Formula & Space group & Method & Calculated min. direct gap [eV] \\
\hline
Pa2Mo2O11 & R-3m & DFT-HSE06 & 4.64 \\